First-principles data

NbAl3 [I4/mmm], Pd on Al's site, the lowest of the inequivalent sites, rich limits set by the pure elements or spontaneous vacancies, ignoring other compounds by PBEsol on r2SCAN geometries (remark: not checked against measurements) => Pd impurity formation energy in the Nb-rich limit, referenced to bulk Pd -0.84 eV, Pd impurity formation energy in the Al-rich limit, referenced to bulk Pd -0.27 eV
ZrB2 (zirconium boride) [P6/mmm, hexagonal], lithium at the zirconium position (Li_Zr), element-rich limits at μi = μi(pure element) or where a vacancy formation energy reaches zero, other compounds neglected by PBEsol on r2SCAN geometries (remark: not checked against measurements; may not be converged with the cell's size) => Li impurity formation energy in the Zr-rich limit, referenced to bulk Li 3.29 eV, Li impurity formation energy in the B-rich limit, referenced to bulk Li 0.05 eV
Al3Ru2 [I4/mmm, tetragonal], indium at the ruthenium position (In_Ru) by optB86b-vdW on r2SCAN geometries (remark: not checked against measurements) => heat of solution of indium (references: bulk In and bulk Ru) 2.49 eV
TiSi (titanium monosilicide) [Pnma, orthorhombic], lithium at the silicon position (Li_Si), element-rich limits at μi = μi(pure element) or where a vacancy formation energy reaches zero, other compounds neglected by RPBE on r2SCAN geometries (remark: not checked against measurements) => Li impurity formation energy in the Ti-rich limit, referenced to bulk Li 0.50 eV, Li impurity formation energy in the Si-rich limit, referenced to bulk Li 1.98 eV
Mo3Si [Pm-3n], interstitial Ge by PBEsol on r2SCAN geometries (remark: not checked against measurements) => solution energy of Ge relative to bulk Ge 6.28 eV
non-crystalline Y2Si2O7, one Ne atom, lowest-energy solute site in one amorphous cell, centred 2.56 Å from the nearest atom of the solute-free host, minimum solute–host separation r(Ne–O) = 2.60 Å by rev-vdW-DF2 on r2SCAN+rVV10 geometries (remark: not checked against measurements; a learned potential made the glass) => solution energy E_sol (gas-phase reference, negative = bound) 0.13 eV
MoSi2 (moly disilicide) [I4/mmm, tetragonal], antimony at the molybdenum position (Sb_Mo) by DFT-r2SCAN (remark: not checked against measurements; may not be converged with the cell's size) => heat of solution of antimony (references: bulk Sb and bulk Mo) 7.68 eV
NiSi2 (nickel disilicide) [Fm-3m, cubic], one O atom captured by the Ni monovacancy, oxygen absorbed from gaseous O2 at a site bordered by 2 Si, counting the cost of creating the vacancy by moving one Ni to its elemental phase by RPBE on rescaled r2SCAN geometries (remark: not checked against measurements) => solution energy without ZPE correction 0.57 eV, solution energy including r2SCAN zero-point energy 0.61 eV
additional niobium atom in the amorphous TiB2 matrix, relaxed from the largest voids, site-averaged by DFT-r2SCAN (remark: not checked against measurements; a learned potential made the glass; the glass settled further at some sites; an estimate, as the glass settled further at some sites) => solution energy referenced to bulk Nb -1.09 eV
CuAl2 [I4/mcm], Os on Al's site, rich limits set by the pure elements or spontaneous vacancies, ignoring other compounds by optB86b-vdW on r2SCAN geometries (remark: not checked against measurements) => Os impurity formation energy in the Cu-rich limit, referenced to bulk Os 0.60 eV, Os impurity formation energy in the Al-rich limit, referenced to bulk Os 0.84 eV
Si-rich a-SiN:H (13% H) containing one added Ir atom, +3 charge state, Fermi level at the middle of the gap, averaged over supercells using the most stable site in each by r2SCAN+rVV10 on r2SCAN geometries (remark: not checked against measurements; the glass is a bond-switching model) => solution energy referenced to bulk Ir 3.70 eV, solution energy referenced to the isolated Ir atom -3.88 eV
an extra Pd atom in amorphous W2C, relaxed from the largest voids, mean over sites by RPBE on r2SCAN geometries (remark: not checked against measurements; a learned potential made the glass; the glass settled further at some sites; an estimate, as the glass settled further at some sites) => solution energy referenced to bulk Pd 0.85 eV
additional nickel atom in the amorphous La2Hf2O7 matrix, net charge 0, mean of per-cell minimum-energy sites by HSE06 on r2SCAN geometries (remark: not checked against measurements; a learned potential made the glass) => solution energy referenced to the isolated Ni atom -1.91 eV
TiSi2 (titanium disilicide) [Cmcm, orthorhombic], ruthenium at the titanium position (Ru_Ti), element-rich limits at μi = μi(pure element) or where a vacancy formation energy reaches zero, other compounds neglected by RPBE on r2SCAN geometries (remark: not checked against measurements) => Ru impurity formation energy in the Ti-rich limit, referenced to bulk Ru 1.61 eV, Ru impurity formation energy in the Si-rich limit, referenced to bulk Ru 0.24 eV
amorphous GeSe2, one N2 molecule, at one cell's lowest site, centred 3.28 Å from the nearest atom of the undisturbed glass, closest contact N to Se 3.33 Å by r2SCAN+rVV10 (remark: not checked against measurements; a learned potential made the glass) => solution energy E_sol (gas-phase reference, negative = bound) -0.15 eV, ZPE term in the dissolution energy 0.03 eV
WSi2 (tungsten silicide) [I4/mmm, tetragonal], interstitial chlorine atom (Cl_i), lowest-energy site, Cl coordinated by 2 W and 6 Si, Cl from HCl with H2 as by-product by r2SCAN+rVV10 on rescaled r2SCAN geometries (remark: not checked against measurements) => solution energy without ZPE correction 9.73 eV, solution energy including r2SCAN zero-point energy 9.75 eV
additional tungsten atom in the amorphous W50Si20N30 matrix, relaxed from the largest voids, site-averaged by RPBE on r2SCAN geometries (remark: not checked against measurements; a learned potential made the glass; an estimate, as the glass settled further at some sites) => solution energy referenced to bulk W 0.71 eV
Ni3Si [Pm-3m], Ag on Si's site by RPBE on r2SCAN geometries (remark: not checked against measurements) => heat of solution of silver (references: bulk Ag and bulk Si) 3.17 eV
TaN (tantalum(III) nitride) [P-62m, hexagonal], cadmium at the tantalum position (Cd_Ta), lowest of the nonequivalent sites, elemental-reference or zero-vacancy-energy bounds for the rich limits, equilibrium with other compounds disregarded by DFT-r2SCAN (remark: not checked against measurements; may not be converged with the cell's size) => Cd impurity formation energy in the Ta-rich limit, referenced to bulk Cd 4.33 eV, Cd impurity formation energy in the N-rich limit, referenced to bulk Cd 1.63 eV
MoP (molybdenum monophosphide) [P-6m2, hexagonal], nickel at the molybdenum position (Ni_Mo) by optB86b-vdW on r2SCAN geometries (remark: not checked against measurements) => heat of solution of nickel (references: bulk Ni and bulk Mo) 1.52 eV
additional iridium atom in the amorphous Y2O3 matrix, -1 charge state, Fermi level at the middle of the gap, averaged over supercells using the most stable site in each by DD-PBE0 on r2SCAN geometries (remark: not checked against measurements; a learned potential made the glass) => solution energy referenced to the isolated Ir atom -3.05 eV
non-crystalline MgAl2O4, one Ne atom, lowest-energy solute site in one amorphous cell, centred 2.46 Å from the nearest atom of the solute-free host, minimum solute–host separation r(Ne–Al) = 2.51 Å by PBE0-D3(BJ) on r2SCAN+rVV10 geometries (remark: not checked against measurements; a learned potential made the glass) => solution energy E_sol (gas-phase reference, negative = bound) 0.54 eV
TiC [Fm-3m], Cl trapped at a vacancy of C, Cl next to 6 Ti and 12 C, including the vacancy's formation, Cl taken from HCl with release of H2, removed C referred to the pure element by PBEsol on rescaled r2SCAN geometries (remark: not checked against measurements) => solution energy without ZPE correction 1.28 eV, solution energy including r2SCAN zero-point energy 1.30 eV
Ta5N6 [P6_3/mcm, hexagonal], interstitial beryllium atom (Be_i) by DFT-r2SCAN (remark: not checked against measurements; the ideal crystal is unstable in this method) => solution energy of Be relative to bulk Be 1.10 eV